DFT results

Br4 Re1 (C2/m) was studied in HSE06 hybrid DFT, where its calculated least direct gap equals 1.77 eV and its calculated band gap with spin-orbit coupling equals 1.46 eV.